Simulation summary

## bare RuAl(110), Si atom (in Cl2Si; bonded to 2 Cl, and to 2 Ru of the surface) of reacted Si2Cl6 (split into Cl3Si2 (on Ru) and 3 × Cl (on Al and Ru)), coverage 1.00 per nm²
PBEsol ΔSCF on r²SCAN+rVV10 geometries results
remark: not checked against measurements; other products may be lower
ΔBE(Si 2p3/2) vs. Si bonded to 3 Cl and Si in Si₂Cl₆(g) after adding Φ of the adsorbate-free surface: -3.53 eV

## pristine ruthenium (0001) substrate, Si atom (in SiH; bonded to H, and to 3 Ru of the surface) of reacted SiH4 (split into SiH (on Ru) and 3 × H (on Ru)), at a coverage of 0.99/nm²
PBEsol ΔSCF on r²SCAN+rVV10 geometries results
remark: not checked against measurements; other products may be lower
Si 2p3/2 binding energy shift relative to Si bonded to 4 H in gas-phase SiH₄, with the work function of the adsorbate-free surface added: -2.61 eV

## bare W(110), Si atom (bonded to 3 H and N, and to 2 W of the surface) of intact adsorbed trisilylamine, coverage 0.88 per nm²
r²SCAN ΔSCF on r²SCAN+rVV10 geometries results
remark: not checked against measurements; partly dissociated, with a bond stretched by over 18%; at best metastable, as a reacted form is lower
Si 2p3/2 core-level shift with respect to gaseous SiH₃(NSi₂H₆) (its Si bound to 3 H and N) after addition of the adsorbate-free surface work function: -1.73 eV
initial-state part of the Si 2p3/2 shift (relative to Si bonded to 3 H and N in gaseous SiH3(NSi2H6), after adding the adsorbate-free surface's work function): 1.29 eV
final-state (screening) part of the Si 2p3/2 shift (relative to Si bonded to 3 H and N in gaseous SiH3(NSi2H6), after adding the adsorbate-free surface's work function): -3.02 eV

## hydroxylated α-cristobalite SiO₂(101) (single silanols, 4.9 OH/nm²), Si atom (in C4H11O2Si; bonded to 2 O and C, and to O of the surface) of the adsorbed product of the step O-Si(nPr)(OMe)2* + H2O → O-Si(nPr)(OH)(OMe)* + MeOH (earlier: Si(nPr)(OMe)3 binds at O-H and loses OMe as MeOH), at a coverage of 0.61/nm²
PBEsol ΔSCF on r²SCAN+rVV10 geometries results
remark: not checked against measurements; the product may have lower forms
core-level Si 2p3/2 binding-energy shift (relative to Si bonded to 3 O and C in gaseous Si(nPr)(OMe)3): 0.60 eV

## β-Si₃N₄(0001) slab terminated by 6.0 NH₂ and 6.0 NH per square nanometer of surface, Si atom (bonded to 4 Cl, and to N of the surface) of intact adsorbed SiCl4, at a coverage of 0.67/nm²
r²SCAN ΔSCF on r²SCAN+rVV10 geometries results
remark: not checked against measurements
silicon 2p3/2 core-electron binding energy shift (ΔCEBE) from Si bonded to 4 Cl in gaseous SiCl₄: -2.86 eV
Si 2p3/2 BE shift, initial-state part (reference: Si bonded to 4 Cl in gas-phase SiCl₄): -1.60 eV
screening term in ΔEB(Si 2p3/2) relative to Si bound to 4 Cl in SiCl₄(g): -1.26 eV

## amorphous InGaZnO₄ surface with OH at an areal density of 6.9 nm⁻², Si atom (bonded to 4 F, and to O of the surface) of intact adsorbed SiF4, at a coverage of 0.86/nm²
PBEsol ΔSCF on r²SCAN+rVV10 geometries results
remark: not checked against measurements; one small patch, and a learned potential made the glass; the surface is metastable, as it has a lower form; a bond of the surface opens
silicon 2p3/2 core-electron binding energy shift (ΔCEBE) from Si bonded to 4 F in gaseous SiF₄: -3.34 eV

## clean NiSi(010) surface (indexed in Pnma with b as the shortest axis), Si atom (bonded to 3 H, and to 2 Ni and Si of the surface) of intact adsorbed SiH3, at a coverage of 0.89/nm²
r²SCAN ΔSCF on r²SCAN+rVV10 geometries results
remark: not checked against measurements; the thin slab distorts; the surface is metastable, as it has a lower form; at best metastable, as a reacted form is lower
Si 2p3/2 binding energy shift relative to Si bonded to 4 H in gas-phase SiH₄, with the work function of the adsorbate-free surface added: -2.24 eV
initial-state component of the Si 2p3/2 XPS chemical shift with respect to Si coordinated by 4 H in gaseous SiH₄, after addition of the adsorbate-free substrate's work function: 1.42 eV
core-hole relaxation component of the silicon 2p3/2 binding energy shift relative to Si bonded to 4 H in an isolated SiH₄ molecule, vacuum-aligned by adding the work function of the adsorbate-free slab: -3.66 eV

## Mo(110) with one threefold-site O atom per two top-layer Mo atoms (2×1 periodicity), Si atom (bonded to 3 H and N; Si-N 1.73 Å; one of 2 alike) of intact adsorbed trisilylamine, at a coverage of 0.89/nm²
RPBE ΔSCF on r²SCAN+rVV10 geometries results
remark: not checked against measurements; at best metastable, as a reacted form is lower
Si 2p3/2 core-level shift with respect to gaseous SiH₃(NSi₂H₆) (its Si bound to 3 H and N) after addition of the adsorbate-free surface work function: -1.15 eV

## clean α-Al₂O₃(0001), Si atom (in CH3Cl2Si; bonded to C and 2 Cl, and to O of the surface) of reacted SiMeCl3 (split into CH3Cl2Si (on Al and O) and Cl (on Al)), at a coverage of 0.73/nm²
HSE06 ΔSCF on r²SCAN+rVV10 geometries results
remark: not checked against measurements; other products may be lower
core-level Si 2p3/2 binding-energy shift (relative to Si bonded to C and 3 Cl in gaseous SiMeCl3): -1.12 eV

## clean NiAl(110), Si atom (in H7NSi3; bonded to 3 H and N) of reacted trisilylamine (split into H7NSi3 (on Al and Ni) and 2 × H (on Ni)), at a coverage of 1.08/nm²
RPBE ΔSCF on r²SCAN+rVV10 geometries results
remark: not checked against measurements; other products may be lower
Si 2p3/2 core-level shift with respect to gaseous SiH₃(NSi₂H₆) (its Si bound to 3 H and N) after addition of the adsorbate-free surface work function: -1.46 eV

## (1̄11)-oriented monoclinic HfO₂ after surface hydroxylation (2.3 × 10¹⁴ terminal and 2.3 × 10¹⁴ bridging OH groups/cm²), Si atom (in Cl3Si; bonded to 3 Cl, and to 2 O of the surface) of reacted SiCl4 (split into Cl3Si (on Hf and O) and Cl (on Hf)), at a coverage of 0.76/nm²
PBEsol ΔSCF on r²SCAN+rVV10 geometries results
remark: not checked against measurements; other products may be lower
silicon 2p3/2 core-electron binding energy shift (ΔCEBE) from Si bonded to 4 Cl in gaseous SiCl₄: -1.73 eV

## clean TiN(100), Si atom (bonded to N and 3 C) of intact adsorbed SiMe3(NMe2), at a coverage of 0.86/nm²
PBEsol ΔSCF on r²SCAN+rVV10 geometries results
remark: not checked against measurements; the hole is probably overscreened in this small cell
core-level Si 2p3/2 binding-energy shift (relative to Si bonded to N and 3 C in gaseous SiMe3(NMe2), after adding the adsorbate-free surface's work function): -0.63 eV

## clean AlN(101̄0), Si atom (in Cl3Si; bonded to 3 Cl, and to N of the surface) of reacted SiCl4 (split into Cl3Si (on Al and N) and Cl (on Al)), at a coverage of 1.08/nm²
r²SCAN ΔSCF on r²SCAN+rVV10 geometries results
remark: not checked against measurements; other products may be lower
silicon 2p3/2 core-electron binding energy shift (ΔCEBE) from Si bonded to 4 Cl in gaseous SiCl₄: -1.91 eV
Si 2p3/2 BE shift, initial-state part (reference: Si bonded to 4 Cl in gas-phase SiCl₄): -0.54 eV
screening term in ΔEB(Si 2p3/2) relative to Si bound to 4 Cl in SiCl₄(g): -1.37 eV

## clean GaAs(110), Si atom (in ClH2Si; bonded to 2 H and Cl, and to As of the surface) of reacted SiH2Cl2 (split into ClH2Si (on As) and Cl (on Ga)), at a coverage of 0.74/nm²
HSE06 ΔSCF on r²SCAN+rVV10 geometries results
remark: not checked against measurements; other products may be lower
Si 2p3/2 XPS chemical shift vs. Si bonded to 2 H and 2 Cl in SiH₂Cl₂ vapor: -2.44 eV

## Si(100)-(2×1):F with F–Si–Si–F dimers, Si atom (in Cl2HSi; bonded to H and 2 Cl, and to F of the surface) of reacted SiHCl3 (split into Cl2FHSi (with F from the slab, with no bond to the surface) and Cl (on Si)), at a coverage of 0.85/nm²
HSE06 ΔSCF on r²SCAN+rVV10 geometries results
remark: not checked against measurements; other products may be lower
Si 2p3/2 binding energy shift vs. gaseous SiHCl₃ (reference Si bonded to H and 3 Cl): -0.51 eV

## (2×2) phase of fcc-site O on Ir(111) at 1/4 ML coverage, Si atom (in ClSi; bonded to Cl, and to O and 2 Ir of the surface) of reacted SiH3Cl (split into ClSi (on Ir and O), 2 × H (on Ir) and OH (with O from the slab, with no bond to the surface)), at a coverage of 0.98/nm²
r²SCAN ΔSCF on r²SCAN+rVV10 geometries results
remark: not checked against measurements; other products may be lower
Si 2p3/2 core-level shift with respect to gaseous SiH₃Cl (its Si bound to 3 H and Cl) after addition of the adsorbate-free surface work function: -1.37 eV
initial-state part of the Si 2p3/2 shift (relative to Si bonded to 3 H and Cl in gaseous SiH3Cl, after adding the adsorbate-free surface's work function): 1.69 eV
final-state (screening) part of the Si 2p3/2 shift (relative to Si bonded to 3 H and Cl in gaseous SiH3Cl, after adding the adsorbate-free surface's work function): -3.06 eV